Relaxed structures from a DFT study of an N dangling bond (backed by two Si and one Ga) near the interface of Si3N4 on the polar faces of Al0.25Ga0.75N

They can include metastable forms and reference structures, such as a clean host or a free molecule. Learned potentials proposed many of the starting structures, and made any amorphous part.

A reaction's end (Al20Ga55H21N146Si50), relaxed in r2SCAN:
292
Lattice="11.4786 0 0 -0.4415 11.4701 0 -0.3003 -0.2072 23.7841" pbc="T T T"
H 7.28 10.318 0.015
N 10.195 1.204 0.475
N 0.037 6.635 0.541
N 9.171 4.411 0.679
N 6.99 1.982 0.782
N 3.832 2.718 0.836
N 0.747 3.526 0.841
N 6.09 5.03 0.766
N 2.124 8.9 0.839
N 10.562 9.684 0.818
N 4.304 11.081 0.775
N 1.635 0.419 0.946
N 3.1 5.807 0.944
N 8.302 7.374 0.916
N 5.242 8.044 0.907
N 7.467 10.425 1.002
Ga 8.741 2.501 1.241
Ga 10.137 7.861 1.329
Al 9.248 10.971 1.31
Ga 6.536 0.279 1.42
Ga 3.36 0.896 1.436
Al 0.404 1.681 1.354
Ga 5.688 3.191 1.396
Ga 10.948 4.876 1.399
Ga 7.834 5.576 1.444
Al 4.763 6.271 1.447
Ga 1.789 7.051 1.371
Al 0.839 10.19 1.411
Ga 2.578 4.099 1.456
Ga 6.985 8.635 1.539
Ga 3.901 9.333 1.493
N 9.227 10.938 3.229
N 0.358 1.755 3.271
N 8.79 2.516 3.25
N 10.964 4.847 3.311
N 10.102 7.843 3.29
N 0.861 10.076 3.323
N 6.527 0.206 3.369
N 3.492 0.954 3.384
N 5.662 3.321 3.355
N 2.577 4.056 3.404
N 7.825 5.548 3.366
N 4.825 6.329 3.369
N 1.736 7.112 3.37
N 6.947 8.614 3.448
N 3.898 9.321 3.42
Ga 1.685 0.445 3.918
Ga 10.096 1.242 3.939
Ga 6.998 2.013 3.929
Al 3.043 5.829 3.923
Ga 10.545 9.649 3.927
Ga 3.903 2.753 3.988
Ga 0.805 3.519 3.963
Ga 9.201 4.287 3.95
Al 6.087 5.056 3.971
Ga -0.033 6.61 3.989
Ga 8.331 7.343 3.976
Al 5.217 8.077 4.014
Al 2.138 8.855 3.994
Ga 7.455 10.434 3.967
Ga 4.345 11.143 4.035
N 3.001 5.84 5.849
N 1.696 0.458 5.895
N 10.096 1.224 5.892
N 6.989 1.955 5.9
N 3.897 2.746 5.933
N 0.777 3.543 5.918
N 9.253 4.299 5.9
N 6.108 5.04 5.855
N -0.029 6.557 5.94
N 8.335 7.358 5.912
N 5.193 8.126 5.895
N 2.167 8.85 5.896
N 10.534 9.649 5.879
N 7.422 10.454 5.92
N 4.372 11.127 5.99
Al 6.552 0.213 6.534
Ga 8.762 2.498 6.513
Ga 5.673 3.257 6.534
Ga 2.571 4.049 6.524
Al 10.984 4.8 6.52
Ga 7.872 5.555 6.499
Ga 4.778 6.314 6.521
Al 1.724 7.091 6.49
Ga 10.113 7.87 6.531
Ga 6.978 8.642 6.508
Al 3.896 9.361 6.525
Ga 0.83 10.139 6.543
Ga 9.209 10.913 6.544
Ga 3.457 0.961 6.567
Ga 0.383 1.738 6.551
N 6.543 0.217 8.441
N 10.997 4.787 8.415
N 7.826 5.549 8.433
N 1.732 7.091 8.379
N 3.927 9.323 8.418
N 3.427 0.991 8.546
N 0.416 1.698 8.521
N 8.761 2.501 8.453
N 5.636 3.279 8.488
N 2.616 4 8.486
N 4.834 6.305 8.479
N 10.107 7.905 8.472
N 6.947 8.625 8.453
N 0.843 10.18 8.516
N 9.209 10.908 8.497
Ga 9.203 4.312 9.029
Ga -0.035 6.599 9.025
Ga 8.315 7.353 9.018
Al 5.227 8.078 9.034
Al 1.701 0.443 9.142
Ga 10.086 1.23 9.107
Ga 6.986 2.006 9.108
Al 3.912 2.762 9.104
Ga 0.844 3.514 9.134
Al 6.112 5.019 9.069
Ga 3.026 5.81 9.093
Ga 2.154 8.85 9.112
Ga 7.426 10.406 9.1
Ga 4.33 11.119 9.059
Ga 10.555 9.685 9.191
N 9.203 4.318 10.946
N -0.01 6.642 10.944
N 8.344 7.376 10.923
N 5.212 8.073 10.916
N 10.077 1.282 11.047
N 3.92 2.752 11.011
N 6.134 4.974 10.959
N 2.97 5.832 11.036
N 4.285 11.038 11.03
N 1.673 0.436 11.081
N 7.063 1.99 11.066
N 0.82 3.487 11.132
N 2.182 8.802 11.079
N 7.417 10.414 11.07
N 10.556 9.751 11.21
Ga 3.463 0.955 11.508
Ga 10.972 4.868 11.53
Ga 6.486 0.203 11.626
Al 8.811 2.583 11.577
Ga 7.86 5.612 11.597
Ga 4.793 6.249 11.569
Ga 10.098 7.892 11.601
Ga 6.982 8.587 11.571
Al 3.931 9.241 11.613
Al 0.345 1.706 11.658
Al 1.676 7.061 11.677
Ga 5.711 3.213 11.759
Ga 2.605 4.053 11.795
Ga 9.126 11.022 11.769
Ga 0.936 10.094 11.877
H 0.258 1.469 13.233
H 3.622 1.092 13.329
N 9.097 2.938 13.363
N 10.817 5.224 13.45
N 6.977 8.248 13.441
N 6.051 0.241 13.463
N 8.106 5.763 13.504
N 5.025 6.07 13.459
N 1.398 7.165 13.545
N 9.998 7.832 13.493
N 2.937 4.314 13.649
N 4.068 8.677 13.55
N 5.419 3.04 13.718
N 8.995 0.018 13.807
N 1.587 9.84 13.813
H 0.015 4.56 13.865
Si 9.184 4.562 13.935
Si 8.401 7.414 14.003
Si 5.498 7.579 14.038
H 4.283 9.594 13.976
Si -0.208 6.857 14.114
Si 4.932 1.374 14.172
Si 4.6 4.569 14.182
H 0.477 2.664 14.305
Si 2.393 8.343 14.315
H 9.223 10.904 14.354
Si 7.32 -0.04 14.543
Si 9.06 1.724 14.541
H 6.956 2.284 14.945
N 0.579 3.428 14.983
Si 2.185 3.937 15.103
Si 0.892 10.588 15.116
N 7.543 1.523 15.299
N 1.522 0.792 15.386
N 9.25 4.312 15.601
N 10.671 10.637 15.552
N 4.549 0.434 15.735
N 3.36 2.709 15.678
N 5.696 7.689 15.747
N 8.464 7.903 15.702
N 6.534 10.259 15.73
N 10.221 1.854 15.794
N 4.712 4.81 15.927
N -0.38 6.814 15.87
Si 10.677 3.483 16.036
N 2.815 8.051 16.003
Si -0.057 0.785 16.177
Si 2.972 1.173 16.193
H 9.05 5.091 16.213
N 1.964 5.277 16.245
Si 7.029 8.664 16.248
Si 9.793 7.596 16.744
Si 4.379 7.937 16.745
Si 5.218 10.881 16.75
Si 4.537 3.328 16.817
N 1.285 10.01 16.755
H 6.418 2.038 16.932
Si 3.466 5.393 17.036
Si 0.515 5.779 17.006
Si -0.363 10.177 17.166
N 4.238 9.581 17.393
N -0.371 4.233 17.48
Si 2.51 9.159 17.459
N 5.667 2.329 17.564
H 6.81 6.046 17.675
N 2.545 1.375 17.821
N 10.289 8.911 17.808
N -0.123 0.291 17.891
N 9.395 6.436 17.932
N 4.07 6.7 17.942
N 6.827 0.124 18.02
N 3.491 3.995 18.03
N 7.075 8.805 17.974
H 1.976 0.649 18.233
H 8.801 2.139 18.415
N 0.606 6.764 18.448
Si 7.923 5.994 18.635
Si 7.358 10.379 18.724
Si 2.659 2.759 18.808
Si 10.071 3.897 18.905
Si 5.907 1.274 19.006
N 9.66 2.211 18.959
N 8.356 4.432 19.191
Si 10.562 6.524 19.219
N 2.106 8.856 19.198
Si 10.363 0.687 19.283
N 8.966 10.683 19.362
Si 6.496 8.143 19.541
Si 10.097 9.303 19.505
Si 4.275 6.286 19.669
N 4.965 -0.054 19.812
N 1.285 3.042 19.835
Si 1.603 7.276 19.802
N 10.923 4.993 19.938
N 3.794 2.318 19.993
N 5.421 4.909 20.014
N 2.565 5.868 20.128
N 7.491 6.878 20.078
N 4.891 7.935 20.111
N 6.391 2.482 20.219
N 9.895 7.774 20.175
N 6.632 9.764 20.162
Si 7.11 4.046 20.286
N 2.132 0.325 20.378
Si 1.71 10.069 20.443
Si 1.116 4.668 20.476
N -0.037 9.892 20.463
Si 4.891 3.379 20.612
Si 3.765 0.753 20.656
Si 4.775 9.742 20.653
Si 1.12 1.606 20.917
N 10.979 0.944 21.002
H -0.394 10.707 20.978
Si 8.682 7.378 21.316
N 0.702 7.376 21.422
H 0.16 8.24 21.378
N 3.132 9.88 21.535
Si 7.253 10.099 21.763
N 8.361 0.288 22.017
N 7.346 4.323 22.029
N 0.768 4.838 22.19
N 9.537 6.037 22.218
N 8.197 8.751 22.171
N 4.069 0.947 22.334
N 4.508 3.653 22.27
N 5.527 10.152 22.257
H 7.558 0.828 22.362
Si 9.8 1.262 22.375
N 1.664 2.304 22.402
N 10.105 3.042 22.38
H 5.476 6.147 22.393
Si -0.171 6.25 22.503
Si 8.954 4.41 22.687
Si 5.765 4.755 22.795
Si 4.046 10.831 22.809
Si 3.421 2.419 22.899
Si 0.366 3.358 22.902
H 1.9 8.674 23.601
H 10.211 9.454 23.577
H 7.945 7.324 23.689
H 4.971 7.897 23.67

A reaction's end (Al20Ga55H21N146Si50), relaxed in r2SCAN:
292
Lattice="11.4786 0 0 -0.4415 11.4701 0 -0.3003 -0.2072 23.7841" pbc="T T T"
H 7.27 10.321 0.018
N 10.197 1.202 0.475
N 0.042 6.633 0.54
N 9.174 4.41 0.681
N 6.99 1.982 0.781
N 3.831 2.717 0.835
N 0.749 3.523 0.838
N 6.09 5.029 0.768
N 2.125 8.9 0.837
N 10.562 9.682 0.817
N 4.303 11.082 0.777
N 1.635 0.418 0.943
N 3.101 5.807 0.943
N 8.303 7.372 0.917
N 5.243 8.044 0.907
N 7.467 10.425 1.003
Ga 8.741 2.499 1.241
Ga 10.14 7.859 1.329
Al 9.249 10.97 1.31
Ga 6.536 0.28 1.423
Ga 3.358 0.896 1.436
Al 0.404 1.68 1.353
Ga 5.688 3.19 1.397
Ga 10.951 4.874 1.399
Ga 7.835 5.574 1.444
Al 4.763 6.271 1.448
Ga 1.791 7.051 1.372
Al 0.839 10.19 1.409
Ga 2.578 4.099 1.455
Ga 6.986 8.634 1.54
Ga 3.901 9.332 1.492
N 9.227 10.939 3.229
N 0.357 1.756 3.269
N 8.79 2.516 3.251
N 10.964 4.847 3.311
N 10.102 7.844 3.289
N 0.86 10.077 3.32
N 6.527 0.208 3.369
N 3.49 0.956 3.382
N 5.661 3.322 3.355
N 2.575 4.058 3.403
N 7.824 5.548 3.367
N 4.824 6.33 3.37
N 1.735 7.114 3.369
N 6.947 8.614 3.448
N 3.896 9.321 3.418
Ga 1.683 0.446 3.918
Ga 10.097 1.243 3.94
Ga 6.997 2.015 3.93
Al 3.041 5.83 3.923
Ga 10.547 9.65 3.927
Ga 3.902 2.755 3.986
Ga 0.804 3.519 3.965
Ga 9.201 4.287 3.95
Al 6.087 5.058 3.972
Ga -0.033 6.61 3.99
Ga 8.332 7.344 3.974
Al 5.216 8.079 4.012
Al 2.136 8.857 3.994
Ga 7.455 10.436 3.966
Ga 4.343 11.145 4.032
N 2.998 5.845 5.849
N 1.693 0.461 5.891
N 10.097 1.228 5.893
N 6.987 1.959 5.901
N 3.895 2.751 5.929
N 0.774 3.545 5.92
N 9.252 4.301 5.9
N 6.106 5.044 5.857
N -0.031 6.559 5.941
N 8.335 7.361 5.911
N 5.191 8.13 5.891
N 2.164 8.853 5.896
N 10.536 9.652 5.879
N 7.422 10.456 5.919
N 4.369 11.13 5.984
Al 6.547 0.214 6.53
Ga 8.761 2.5 6.512
Ga 5.669 3.26 6.533
Ga 2.569 4.052 6.523
Al 10.982 4.803 6.522
Ga 7.873 5.558 6.497
Ga 4.774 6.321 6.517
Al 1.721 7.096 6.491
Ga 10.113 7.875 6.531
Ga 6.977 8.644 6.503
Al 3.893 9.366 6.523
Ga 0.831 10.146 6.549
Ga 9.211 10.917 6.541
Ga 3.453 0.965 6.562
Ga 0.385 1.738 6.558
N 6.537 0.216 8.434
N 10.992 4.791 8.418
N 7.827 5.554 8.432
N 1.726 7.096 8.381
N 6.945 8.626 8.447
N 3.922 9.329 8.413
N 3.422 1.002 8.525
N 0.418 1.7 8.529
N 8.758 2.502 8.454
N 5.631 3.284 8.492
N 2.611 4.007 8.484
N 4.828 6.316 8.476
N 10.107 7.911 8.473
N 0.846 10.192 8.522
N 9.212 10.915 8.493
Ga 9.2 4.312 9.03
Ga -0.039 6.603 9.027
Ga 8.315 7.36 9.015
Al 5.222 8.091 9.03
Ga 10.088 1.236 9.111
Ga 6.981 1.998 9.093
Al 3.898 2.757 9.104
Ga 0.842 3.517 9.133
Al 6.107 5.033 9.051
Ga 3.021 5.815 9.091
Ga 2.154 8.858 9.113
Ga 7.428 10.408 9.084
Ga 4.309 11.135 9.066
Al 1.718 0.454 9.17
Ga 10.559 9.693 9.19
N 6.128 5.002 10.945
N -0.017 6.643 10.95
N 8.343 7.381 10.924
N 5.21 8.088 10.917
N 3.902 2.765 11.003
N 9.194 4.313 10.953
N 2.965 5.842 11.038
N 7.43 10.411 11.046
N 4.263 11.05 11.006
N 1.687 0.454 11.095
N 10.069 1.296 11.055
N 7.039 1.981 11.064
N 0.818 3.496 11.133
N 2.179 8.806 11.081
N 10.558 9.755 11.21
Ga 10.967 4.867 11.528
Ga 6.465 0.167 11.591
Al 8.786 2.579 11.58
Ga 5.67 3.23 11.632
Ga 7.86 5.621 11.584
Ga 4.783 6.273 11.557
Ga 10.098 7.901 11.603
Ga 6.983 8.597 11.564
Al 3.928 9.268 11.608
Ga 3.476 0.969 11.712
Al 0.352 1.707 11.655
Al 1.669 7.071 11.677
Ga 2.604 4.058 11.784
Ga 9.13 11.026 11.757
Ga 0.943 10.117 11.87
H 0.228 1.509 13.233
H 3.723 1.125 13.291
N 6.093 0.009 13.422
N 8.941 2.946 13.387
N 10.792 5.202 13.454
N 8.073 5.772 13.499
N 5.006 6.112 13.455
N 1.393 7.152 13.549
N 9.991 7.819 13.496
N 6.978 8.284 13.451
N 4.056 8.695 13.557
N 5.575 3.144 13.727
N 2.952 4.277 13.658
N 9.021 -0.003 13.803
N 1.572 9.832 13.816
H 6.548 3.394 13.944
H -0.017 4.536 13.873
Si 9.146 4.567 13.936
Si 8.394 7.417 14.008
Si 5.487 7.621 14.044
H 4.259 9.63 13.951
Si -0.215 6.843 14.117
Si 4.555 4.658 14.213
H 0.443 2.651 14.295
Si 2.381 8.345 14.317
Si 5.602 1.344 14.448
H 9.32 10.972 14.355
Si 6.955 11.184 14.485
Si 8.837 1.722 14.567
N 0.55 3.39 15.004
N 7.258 1.386 15.146
Si 2.171 3.9 15.121
Si 0.893 10.605 15.11
N 1.523 0.807 15.378
N 10.667 10.649 15.534
N 9.2 4.321 15.604
N 3.368 2.74 15.71
N 8.463 7.859 15.715
N 4.656 0.465 15.771
N 10.093 1.838 15.771
N 5.686 7.657 15.756
N 6.587 10.179 15.79
N 4.707 4.838 15.945
N -0.385 6.794 15.87
Si 10.615 3.459 16.029
N 2.804 8.048 16.008
Si -0.103 0.809 16.137
Si 3.021 1.179 16.145
H 9.04 5.115 16.211
N 1.948 5.255 16.247
Si 7.033 8.59 16.297
Si 4.368 7.93 16.75
Si 4.537 3.347 16.84
Si 9.803 7.586 16.751
N 1.282 10.024 16.752
Si 5.266 10.866 16.779
H 6.424 2.07 16.928
Si 0.498 5.754 17.006
Si 3.441 5.396 17.054
Si -0.369 10.2 17.154
N 4.242 9.578 17.388
N 11.072 4.21 17.47
Si 2.506 9.167 17.454
N 5.696 2.37 17.583
H 6.809 6.046 17.694
N 2.593 1.353 17.793
N 10.297 8.918 17.796
N -0.148 0.317 17.863
N 9.397 6.435 17.944
N 6.852 0.123 18.034
N 4.052 6.704 17.954
N 7.081 8.768 18.011
N 3.491 4.007 18.056
H 2.033 0.618 18.197
N 0.605 6.748 18.444
H 8.75 2.139 18.493
Si 7.926 5.993 18.651
Si 7.37 10.361 18.738
Si 2.667 2.735 18.794
Si 10.06 3.887 18.91
Si 5.916 1.28 19.012
N 9.64 2.206 18.981
N 8.353 4.429 19.198
Si 10.566 6.513 19.227
N 2.105 8.85 19.192
Si 10.359 0.685 19.279
N 8.976 10.672 19.364
Si 10.108 9.297 19.499
Si 6.499 8.126 19.575
Si 4.271 6.28 19.677
N 4.977 -0.059 19.813
N 1.292 3.029 19.824
Si 1.604 7.269 19.797
N 10.927 4.979 19.935
N 3.805 2.308 19.985
N 5.423 4.906 20.02
N 2.562 5.861 20.132
N 7.497 6.864 20.104
N 4.891 7.926 20.128
N 6.396 2.48 20.234
N 9.9 7.771 20.174
N 6.637 9.756 20.176
Si 7.108 4.047 20.296
N 2.139 0.321 20.367
Si 1.716 10.065 20.437
Si 1.122 4.655 20.471
N -0.03 9.89 20.455
Si 4.891 3.374 20.614
Si 3.772 0.746 20.653
Si 4.78 9.739 20.66
Si 1.124 1.598 20.91
N 10.984 0.937 20.999
H -0.39 10.704 20.97
Si 8.694 7.375 21.325
N 0.705 7.371 21.419
H 0.163 8.235 21.378
N 3.136 9.88 21.532
Si 7.259 10.096 21.774
N 8.365 0.286 22.015
N 7.347 4.324 22.036
N 0.773 4.831 22.186
N 9.546 6.032 22.219
N 8.207 8.749 22.178
H 7.56 0.832 22.348
N 4.07 0.945 22.332
N 4.506 3.651 22.271
N 5.529 10.15 22.264
Si 9.805 1.259 22.375
N 1.665 2.298 22.397
N 10.106 3.039 22.379
H 5.472 6.145 22.396
Si -0.163 6.244 22.503
Si 8.956 4.407 22.69
Si 5.763 4.754 22.798
Si 4.048 10.83 22.812
Si 3.421 2.416 22.898
Si 0.368 3.352 22.899
H 1.9 8.672 23.599
H 10.208 9.451 23.577
H 7.946 7.323 23.69
H 4.972 7.895 23.67

A reaction's end (Al20Ga55H21N146Si50), relaxed in r2SCAN:
292
Lattice="11.4786 0 0 -0.4415 11.4701 0 -0.3003 -0.2072 23.7841" pbc="T T T"
H 7.259 10.32 0.019
N 10.197 1.203 0.473
N 0.043 6.632 0.541
N 9.175 4.41 0.682
N 6.989 1.982 0.782
N 3.832 2.717 0.835
N 0.75 3.523 0.838
N 6.09 5.029 0.77
N 2.124 8.899 0.837
N 10.561 9.682 0.818
N 4.303 11.082 0.777
N 1.634 0.418 0.943
N 3.101 5.807 0.943
N 8.303 7.371 0.918
N 5.242 8.043 0.907
N 7.466 10.424 1.002
Ga 8.741 2.499 1.241
Ga 10.139 7.858 1.33
Al 9.247 10.969 1.308
Ga 6.535 0.28 1.423
Ga 3.357 0.895 1.435
Al 0.403 1.68 1.353
Ga 5.688 3.19 1.397
Ga 10.952 4.873 1.4
Ga 7.835 5.572 1.446
Al 4.762 6.27 1.449
Ga 1.791 7.05 1.373
Al 0.838 10.189 1.409
Ga 2.578 4.099 1.456
Ga 6.986 8.633 1.54
Ga 3.901 9.332 1.492
N 9.224 10.937 3.228
N 0.354 1.754 3.27
N 8.787 2.515 3.251
N 10.962 4.845 3.312
N 10.1 7.841 3.291
N 0.858 10.075 3.321
N 6.524 0.206 3.37
N 3.487 0.953 3.381
N 5.659 3.32 3.356
N 2.573 4.056 3.403
N 7.823 5.546 3.368
N 4.822 6.328 3.37
N 1.733 7.111 3.37
N 6.946 8.612 3.448
N 3.894 9.319 3.418
Ga 1.681 0.444 3.917
Ga 10.094 1.241 3.94
Ga 6.995 2.013 3.931
Al 3.04 5.827 3.924
Ga 10.543 9.648 3.927
Ga 3.899 2.752 3.985
Ga 0.802 3.517 3.965
Ga 9.199 4.285 3.952
Al 6.084 5.055 3.973
Ga -0.035 6.608 3.991
Ga 8.329 7.341 3.977
Al 5.213 8.076 4.012
Al 2.134 8.854 3.994
Ga 7.452 10.433 3.967
Ga 4.34 11.142 4.032
N 2.996 5.84 5.849
N 1.688 0.456 5.89
N 10.091 1.225 5.895
N 6.983 1.954 5.902
N 3.89 2.745 5.926
N 0.771 3.542 5.92
N 9.248 4.297 5.904
N 6.103 5.039 5.857
N -0.035 6.554 5.943
N 8.331 7.355 5.914
N 5.188 8.125 5.892
N 2.16 8.848 5.895
N 10.53 9.648 5.88
N 7.418 10.452 5.92
N 4.364 11.125 5.982
Al 6.541 0.209 6.53
Ga 8.755 2.496 6.516
Ga 5.662 3.256 6.532
Ga 2.567 4.047 6.524
Al 10.978 4.798 6.524
Ga 7.867 5.553 6.501
Ga 4.771 6.315 6.52
Al 1.719 7.09 6.492
Ga 10.108 7.869 6.532
Ga 6.972 8.64 6.505
Al 3.889 9.361 6.524
Ga 0.827 10.14 6.546
Ga 9.206 10.913 6.542
Ga 3.449 0.959 6.564
Ga 0.38 1.735 6.556
N 6.528 0.209 8.433
N 10.986 4.785 8.423
N 7.819 5.546 8.44
N 1.723 7.088 8.382
N 6.94 8.621 8.45
N 3.917 9.319 8.413
N 3.413 0.992 8.524
N 0.409 1.697 8.528
N 8.749 2.499 8.463
N 5.62 3.277 8.485
N 2.609 3.999 8.482
N 4.826 6.306 8.478
N 10.1 7.904 8.475
N 0.84 10.182 8.517
N 9.206 10.912 8.497
Ga 9.194 4.31 9.031
Ga -0.041 6.599 9.025
Ga 8.307 7.354 9.017
Al 5.216 8.08 9.033
Ga 10.083 1.232 9.106
Ga 6.959 1.995 9.089
Al 3.893 2.746 9.113
Ga 0.844 3.512 9.133
Al 6.098 5.017 9.064
Ga 3.021 5.806 9.095
Ga 2.15 8.85 9.112
Ga 7.418 10.405 9.085
Ga 4.3 11.125 9.07
Al 1.707 0.445 9.165
Ga 10.555 9.687 9.186
N 8.336 7.373 10.927
N 5.206 8.074 10.919
N 3.893 2.744 11.001
N 9.189 4.304 10.969
N 6.122 4.973 10.954
N 2.965 5.832 11.039
N -0.021 6.635 10.951
N 7.421 10.409 11.049
N 4.253 11.037 11.008
N 1.652 0.439 11.079
N 10.057 1.299 11.068
N 7.024 1.975 11.051
N 0.819 3.492 11.132
N 2.172 8.796 11.08
N 10.548 9.746 11.206
Al 8.755 2.564 11.511
Ga 10.972 4.859 11.514
Ga 6.449 0.168 11.59
Al 0.352 1.707 11.645
Ga 7.839 5.619 11.584
Ga 4.784 6.252 11.574
Ga 10.093 7.893 11.598
Ga 6.972 8.592 11.563
Al 3.923 9.256 11.607
Ga 3.445 0.954 11.724
Ga 5.648 3.201 11.717
Al 1.673 7.058 11.676
Ga 9.124 11.014 11.748
Ga 2.62 4.043 11.801
Ga 0.938 10.108 11.866
H 0.157 1.574 13.23
H 3.51 1.025 13.281
N 6.114 0.096 13.425
N 8.704 2.973 13.424
H 7.663 3.11 13.54
N 10.787 5.18 13.451
N 8.073 5.806 13.504
N 5.041 6.08 13.461
N 1.394 7.138 13.549
N 9.999 7.823 13.495
N 6.974 8.303 13.455
N 4.058 8.677 13.556
N 5.573 3.093 13.714
N 2.98 4.3 13.658
N 9.026 -0.007 13.821
N 1.567 9.813 13.815
H -0.009 4.529 13.883
Si 9.155 4.652 13.974
Si 8.395 7.452 14.009
Si 5.491 7.594 14.045
H 4.258 9.608 13.96
Si -0.209 6.852 14.12
Si 4.645 4.57 14.201
H 0.488 2.669 14.308
Si 2.385 8.333 14.318
Si 5.68 1.469 14.446
H 9.327 10.953 14.362
Si 6.937 11.183 14.49
Si 8.855 1.655 14.64
N 0.583 3.42 15.003
Si 2.21 3.934 15.114
Si 0.912 10.604 15.108
N 7.302 1.365 15.217
N 1.55 0.809 15.366
N 10.682 10.663 15.527
N 9.228 4.328 15.617
N 10.155 1.863 15.73
N 3.369 2.764 15.727
N 8.468 7.876 15.715
N 4.687 0.508 15.765
N 5.69 7.653 15.758
N 6.574 10.174 15.787
N 4.741 4.831 15.949
N -0.38 6.797 15.869
Si 10.661 3.481 16.033
N 2.808 8.055 16.009
Si -0.057 0.816 16.132
Si 3.052 1.194 16.132
H 9.065 5.103 16.25
N 1.974 5.28 16.25
Si 7.029 8.593 16.299
Si 4.374 7.94 16.749
Si 4.555 3.353 16.85
Si 9.807 7.593 16.752
N 1.284 10.028 16.754
Si 5.262 10.888 16.769
H 6.442 2.08 16.948
Si 3.475 5.401 17.046
Si 0.527 5.772 17.009
Si -0.367 10.207 17.149
N 4.243 9.592 17.38
N -0.381 4.224 17.477
Si 2.512 9.175 17.454
N 5.713 2.38 17.602
H 6.816 6.045 17.694
N 2.607 1.361 17.784
N 10.299 8.925 17.792
N -0.145 0.329 17.853
N 9.402 6.436 17.94
N 6.856 0.126 18.036
N 4.069 6.712 17.954
N 7.085 8.771 18.012
N 3.506 4.02 18.065
H 2.085 0.608 18.206
N 0.611 6.764 18.445
H 8.716 2.159 18.572
Si 7.931 5.997 18.653
Si 7.372 10.366 18.737
Si 2.678 2.743 18.788
Si 10.071 3.897 18.911
Si 5.923 1.282 19.017
N 9.651 2.217 18.967
N 8.362 4.435 19.204
Si 10.573 6.52 19.225
N 2.114 8.858 19.194
Si 10.364 0.693 19.272
N 8.981 10.68 19.358
Si 10.113 9.304 19.498
Si 6.503 8.131 19.576
Si 4.278 6.284 19.675
N 4.982 -0.057 19.817
N 1.3 3.035 19.82
Si 1.611 7.279 19.801
N 10.937 4.989 19.935
N 3.81 2.312 19.985
N 5.431 4.911 20.025
N 2.568 5.869 20.133
N 7.502 6.869 20.105
N 4.896 7.931 20.131
N 6.405 2.483 20.242
N 9.903 7.778 20.17
N 6.644 9.759 20.178
Si 7.112 4.054 20.301
N 2.145 0.326 20.364
Si 1.721 10.071 20.438
Si 1.132 4.661 20.471
N -0.025 9.897 20.451
Si 4.897 3.377 20.615
Si 3.777 0.751 20.653
Si 4.784 9.743 20.661
Si 1.13 1.605 20.905
N 10.989 0.944 20.994
H -0.385 10.712 20.965
Si 8.699 7.381 21.325
N 0.708 7.377 21.421
H 0.165 8.241 21.38
N 3.139 9.882 21.536
Si 7.264 10.1 21.776
N 8.369 0.291 22.011
N 7.35 4.33 22.04
N 0.778 4.834 22.186
N 9.55 6.036 22.218
N 8.213 8.755 22.178
H 7.564 0.838 22.34
N 4.072 0.947 22.334
N 4.508 3.654 22.272
N 5.533 10.153 22.266
Si 9.809 1.262 22.372
N 1.668 2.301 22.395
N 10.109 3.042 22.378
H 5.473 6.149 22.399
Si -0.159 6.247 22.503
Si 8.959 4.411 22.691
Si 5.765 4.757 22.8
Si 4.05 10.833 22.812
Si 3.423 2.418 22.898
Si 0.372 3.355 22.898
H 1.899 8.671 23.6
H 10.206 9.45 23.577
H 7.946 7.319 23.69
H 4.971 7.894 23.67
